{"compound": "α-quartz silicon dioxide", "space_group": "#154", "system": "C in an interstitial position (C_i), total magnetic moment 0 μB for q = +2 and 1 μB for q = +1", "method": "DD-r²SCAN", "remark": "the same atoms are lower as another defect; one charge is never the lowest (negative U); other motions may carry the capture; the carrier changes its orbital on the way; one vibration describes it poorly; such barriers missed their lab check, and real ones can be far lower", "Marcus activation energy for electron capture by the defect in charge state +2 [eV]": 0.42}
{"compound": "monoclinic hafnium dioxide", "system": "substitutional N on the O site (N_O), on O bonded to 3 Hf at 2.08 Å on average, magnetization 0 μB per cell at charge +1 and 1 μB per cell at charge 0", "method": "HISS", "remark": "one charge is never the lowest (negative U); a lower electronic state was found; one vibration describes it poorly; the host also self-traps holes; from an extrapolated curve; such barriers missed their lab check, and real ones can be far lower", "E_b (Marcus), hole capture, q = 0 [eV]": 0.15}
{"compound": "HZO (HfZrO4)", "space_group": "#7", "system": "substitutional Co on the Hf site (Co_Hf), total magnetic moment 3 μB for q = -2 and 2 μB for q = -3", "method": "DD-r²SCAN", "remark": "a real capture probably passes through an excited state; from an extrapolated curve; such barriers missed their lab check, and real ones can be far lower", "Marcus activation energy for electron capture by the defect in charge state -2 [eV]": 0.15}
{"compound": "gallium(III) nitride (GaN)", "system": "Mn–vacancy complex (Mn_Ga–V_Ga), total magnetic moment 5 μB for q = 0 and 4 μB for q = -1", "method": "HISS", "remark": "the spin is unsure; other motions may carry the capture; such barriers missed their lab check, and real ones can be far lower", "Marcus activation energy for electron capture by the defect in charge state 0 [eV]": 0.77}